DFT results

Compound, Symmetry, Case, Theory, Remark, Result
elementary step CH2NCHC(CH2)O* + O* → CH2C(O)CHNCH* + OH* on Cu(111), -, -, harmonic transition-state theory on r²SCAN+rVV10//rev-vdW-DF2, the same calculation in rev-vdW-DF2 missed its lab check on barriers, "lg(k_f/s⁻¹) at 200 °C, site-normalised, unit coverages 3.0; lg(k_f/s⁻¹) at 300 °C, site-normalised, unit coverages 4.7; lg(k_f/s⁻¹) at 400 °C, site-normalised, unit coverages 6.0; base-10 logarithm of the per-site reverse rate constant in s⁻¹ at 300 °C and unit coverages 5.5"
cubic strontium titanate, -, Ga_{Ti} defect, r²SCAN, -, Bader charge on Ga for defect charge state q = +1 2.04 e; Bader charge on Ga for defect charge state q = -1 2.03 e
free pair of neutral oxygen and potassium atoms, -, lowest of the calculated electronic states, scalar-relativistic r²SCAN, -, ε_HOMO(R = 0.8 Å) -2.23 eV; ε_HOMO(R = 0.9 Å) -2.14 eV; ε_HOMO(R = 1 Å) -2.11 eV; ε_HOMO(R = 1.1 Å) -2.18 eV; ε_HOMO(R = 1.2 Å) -2.48 eV; ε_HOMO(R = 1.3 Å) -3.02 eV
germanium, Fd-3m, "Sn_Ge at the 90° Shockley partial, Burgers vector 1/6⟨112⟩, line along ⟨110⟩, glide plane (111), core structure: glide set, with the single-period reconstruction, one defect per 16.1 Å of line", r²SCAN, -, "d_NN(Sn), bulk, q = 0 2.59 angstrom; Löwdin charge of Sn in the bulk, charge state 0 0.26 e; ΔV_rel (bulk, q = 0) 11.0 Å³"
post-reaction complex of the ligand exchange TaBr5 + Al(CH3)2Cl → TaBr4Cl + Al(CH3)2Br in the gas phase, -, S = 0, ωB97X-D3(BJ), -, d(Ta–Br) for the bond broken by the reaction 2.68 angstrom; Mayer bond order of the Ta–Br bond broken in the reaction 0.61; d(Al–Cl) for the bond broken by the reaction 4.08 angstrom; Mayer bond order of the Al–Cl bond broken in the reaction 0.00; separation of the tantalum and chlorine atoms between which the reaction forms a bond 2.30 angstrom; Mayer bond index of the Ta-Cl bond that the reaction creates 1.23
tetragonal P42/nmc HfO2 with Al substituting 12.5% of the cation sites and charge-compensating vacancies on 3.12% of the O sites, -, "on a (001) polar-phase template at 0% epitaxial strain, in its own energetically favored orientation, one Hf28Al4O62 quasirandom configuration", r²SCAN, "not checked against measurements; the tetragonal cell is distorted, and is tetragonal only on average", shortest lattice parameter of the pseudocubic cell 4.982 angstrom; length of the middle pseudocubic axis 5.032 angstrom; longest cell edge in the pseudocubic setting 5.278 angstrom
silicon, Fd-3m, "constant hydrostatic P = −2 GPa, tension ∥ [100], other σ_ij relaxed, σ and ε referenced to the state under P alone", r²SCAN, on a k-mesh that may miss the band edges, theoretical band gap at 27.5% tensile strain 0.00 eV; theoretical band gap at 30% tensile strain 0.00 eV; theoretical band gap at 32.5% tensile strain 0.00 eV
AbA/BcB/CaC/AcA-stacked 4-layer MoS2, -, "anion positions in capital letters, lowest atomic plane first", LDA, not checked against measurements, lattice parameter fixed to that of the isolated monolayer 3.120 angstrom; change in electrostatic potential from the bottom vacuum to the top vacuum -167.1 mV; vertical electric polarisation P_2D (upwards taken as positive) -1.480 pC/m
the aqueous cleavage of the Ge-O bond of Ge(OH)3-OGe(OH)3 (a cluster model of GeO2) by H2PO4⁻, -, "3 further explicit waters, etchant at 1 mol/L, associative path", LC-ωPBE-D3(BJ)/SMD//B3LYP-D4, this method missed its lab check, "ΔG‡(25 °C, largest rise from reactants or any earlier minimum) 37.9 kJ/mol; per-bond log10 TST rate (rate in s⁻¹) for 1 M etchant at T = 25 °C 6.2"
gaseous SiHBr2⁺, -, "singlet, cation of: dibromosilyl radical", ωB97X-D3(BJ), -, zero-point vibrational energy (ZPVE) 0.301 eV
NbSi2, P6222, "randomly placed Nb atoms on Si sites, 5.8 per 100 lattice sites, or 9% of the Si sites", PBEsol, -, "root mean square deviation (RMSD) of atomic positions from the lattice sites 0.08 angstrom; largest principal strain against the perfect crystal at equal volume (in any cell, uncertain by up to 2 points) 1.1 %"
gas-phase ion-pair formation e⁻ + TaEtCl → TaEt⁺ (rearranged) + Cl⁻ + e⁻, -, -, CCSD(T)//ωB97X-D3(BJ), not checked against measurements; a ground state's spin is unsure; spin-contaminated, "E_th (thermochemical, 0 K) 8.33 eV"
V_O defect in the interface region of a-Al2O3 on a-In3GaZn2O8, -, "1.2 Å deep in the a-Al2O3 layer measured from interface 1, bonded to 3 Al", HSE06, one site in one model; one charge is only metastable; not converged with the cell's size; a lower structure may be missing; this method missed its lab check, "(+2/0) charge transition level above the VBM of amorphous Al2O3 4.06 eV; E_c − E(+2/0), amorphous Al2O3 1.37 eV"
aluminum, Fm-3m, "interstitial O-O pair, separated by 2.68 Å, 1 host atom adjacent to both, 4 Al around each O, 108-site supercell", PBEsol on rescaled r²SCAN geometries, "not checked against measurements; takes r2SCAN's k-mesh correction, which is too large for this functional", pair binding energy (positive when binding is favorable) 0.282 eV
(101)-oriented alpha-cristobalite SiO2 with 4.9 surface NH2 sites per nm², -, "band of the N-C stretch of CH2 bonded to C and N (mixed with the N-C stretch of CH3 bonded to N; skeletal bend at Hf bonded to five N; 2 modes per cell) at the reacting site after the step N-H* + Hf(NEtMe)4 → N-Hf(NEtMe)3* + HNEtMe, 1.6 nm² per periodic cell", PBEsol, one of several forms of this termination; the product may have lower forms, mean bond length ⟨r⟩ of the stretching bonds 1.451 angstrom
amorphous InGaZnO4, -, "O atom (bonded to 1 In and 2 Ga; 3.24 Å from the defect) at an O vacancy (charge +2; the missing O was bonded to 2 Ga and 1 Zn; nearest metals Zn at 1.9 Å, Ga at 2.1 Å, Ga at 2.7 Å, In at 3.6 Å and Ga at 3.8 Å)", HSE06 on r²SCAN geometries, such values missed their lab check; a learned potential made the glass; includes a lasting rearrangement of the glass, ¹⁷O quadrupolar coupling constant C_Q 6.57 MHz
gas-phase reaction AlCp3 + H2O → AlCp2(OH) + CpH, -, -, CCSD(T)//PBE0-D3(BJ), not checked against measurements; the reactants first form a complex; the barrier from the reactants' complex may be much higher, one-step activation enthalpy at 298 K relative to the separated reactants -31.0 kJ/mol
Ti5Si3, P63/mcm, Ta migration by the interstitial mechanism, r²SCAN, -, μ(Ta) in the lowest-energy state 0.0 Bohr magnetons; defect relaxation volume in the ground state 13.6 Å³; minimum Ta-Si distance in the ground state 2.59 angstrom; minimum Ta-Ti distance in the ground state 3.11 angstrom
non-crystalline Ga-Zn oxide of metal composition Ga:Zn = 1:5, -, "O atom (bonded to 1 Ga and 3 Zn; 3.94 Å from the defect) at interstitial H (charge +1; as a hydroxyl; nearest metals Zn at 2.3 Å, Zn at 2.4 Å, Zn at 2.5 Å, Zn at 2.7 Å and Zn at 2.7 Å)", r²SCAN, such values missed their lab check; a learned potential made the glass; includes a lasting rearrangement of the glass, ¹⁷O quadrupolar coupling constant C_Q -2.79 MHz; quadrupole asymmetry parameter η 0.55
bare TiN(100), -, "reaction [C4H9S]* + W(CO)6 → [C4H9S]W(CO)5* + CO at a full inhibitor layer of butanethiol (bound by BuSH → C4H9S* + ½ H2; 5.6 per nm²), less one molecule per cell,, 1.78 nm² cell", rev-vdW-DF2//r²SCAN+rVV10, not checked against measurements; other bonds change too; the reference layer relaxed to a lower form; the separated products may be too high, "reaction energy to the fully separated products, referenced to the separated reactants 2.10 eV"
sulfur ad-atom on a free-standing single sheet of hexagonal BN, -, -, rev-vdW-DF2, such values missed their lab check, charge-state transition level (−/0) referenced to the VBM 2.92 eV; defect level ε(0/-1) with respect to the vacuum level -3.06 eV
Al_6 cluster on H-terminated 4H-SiC(0001) (one H per top-layer Si atom), -, no reaction with the surface, r²SCAN+rVV10, "this method missed its lab check; a larger cell may hold a lower, longer shape", energy of the heaped or upright form less the flat-lying form -1.01 eV
hexagonal lanthanum oxide, P-3m1, vanadium replacing La, DD-RSH-CAM, less sure for a partly filled d or f shell; r2SCAN misplaces the host's 4f levels; a charge may not be stable; the host's gap may be too wide; this method missed its lab check, charge-state transition level (2−/−) referenced to the VBM 5.63 eV; charge-state transition level (2−/−) under the CBM 0.65 eV; charge-state transition level (3−/2−) referenced to the VBM 5.78 eV; charge-state transition level (3−/2−) under the CBM 0.50 eV; charge-state transition level (4−/3−) referenced to the VBM 6.02 eV; charge-state transition level (4−/3−) under the CBM 0.26 eV
amorphous HfOF2, -, "reaction Hf* + 4 F* + 2 SiBr4(g) → Hf vacancy + HfF2Br2(g) + 2 SiFBr3(g) at a top Hf atom (originally bonded to 6 F), 1.39 nm² slab cell", HSE06-D3(BJ)//r²SCAN+rVV10, r2SCAN+rVV10 missed its lab check on which materials etch; one site of one small amorphous model, net reaction energy per atom removed 1.95 eV
the reaction RuF* → Ru* + F* on Ru(0001) precovered with 23.6 B per nm², -, 1.02 nm² cell, harmonic transition-state theory on optB88-vdW//rev-vdW-DF2, "the same calculation in rev-vdW-DF2 missed its lab check on clean surfaces' barriers; the surface itself rearranges; the layer rearranges into a lower form than its reference; the layer has a lower arrangement that the search missed; the search may have missed a lower arrangement of the layer; only an estimate, as no saddle converged", base-10 logarithm of the per-site reverse rate constant in s⁻¹ at 300 °C and unit coverages 7.5
bare W(110) surface, -, "reaction WCl5 → WCl5* (between the inhibitors) at a full inhibitor layer of bis(dimethylamino)dimethylsilane (bound by SiMe2(NMe2)2 → SiC4H12N* + C2H6N*; 1.3 per nm²), in-plane cell area 1.48 nm²", rev-vdW-DF2//r²SCAN+rVV10, "not checked against measurements; the adsorbed precursor is ionized, so this holds only at about one per cell; the top may be a constrained point on the way into the layer", activation barrier relative to the adsorbed state 0.34 eV
SnF4(001), -, "top Sn atom (originally bonded to 6 F) carrying 4 hfac (the surface has 4 F fewer), 1.65 nm² cell", r²SCAN+rVV10, a state may be metastable, Bader partial charge on the tin atom 2.69 e; Σq_Bader over the ligands -2.62 e; outward movement of the Sn atom 4.68 angstrom; number of unbroken bonds between the Sn atom and the surface 0.0
adsorbed CHCHCHCHC on Ir(211), -, -, rev-vdW-DF2, -, "shortest C–Ir bond length between adsorbate and surface 1.99 angstrom; r_max(C–C), adsorbate-internal bonds 1.47 angstrom; longest C–H bond in the adsorbed species 1.10 angstrom"
aluminum nitride, -, "N_{i}–N_{i} complex, most stable configuration of each charge state", DD-r²SCAN, not checked against measurements, "defect relaxation volume for q = 0 17.7 Å³; dE_f/dε for biaxial strain in the (001) plane, tension positive, q = 0 -348 meV/%; minimum ∂E_form/∂ε over orientations, uniaxial tension along [100] with lateral relaxation, charge state 0 -175 meV/%; rate of change of the formation energy with uniaxial-stress tensile strain along [100], q = 0, highest value over orientations -21 meV/%"
BBB adsorbed on Si-terminated MnP-type RhSi(011) (axes b < a < c), -, -, RPBE//rev-vdW-DF2, the same calculation in rev-vdW-DF2 missed its lab check, "E_f (vs. BH3(g), H2(g)) -0.72 eV"
gas-phase dissociation Ti(NMe2) → Ti + NMe2, -, -, ωB97M-V//ωB97X-D3(BJ), not checked against measurements; a ground state's spin is unsure, ΔE_diss(0 K) 2.68 eV
the reaction PF2* → PF* + F* on Ni/Si-terminated NiSi(111), -, -, harmonic transition-state theory on optB88-vdW//rev-vdW-DF2, the same calculation in rev-vdW-DF2 missed its lab check on barriers; the surface itself rearranges, log10 k_fwd (s⁻¹) at 200 °C 7.4; log10 k_fwd (s⁻¹) at 300 °C 8.3; log10 k_fwd (s⁻¹) at 400 °C 8.9; base-10 logarithm of the per-site reverse rate constant in s⁻¹ at 300 °C and unit coverages -4.5